Computed values

rhombohedral ThGeMoO7 in R3m was studied in r2SCAN, where its volume per atom equals 24.1 Å³ per atom.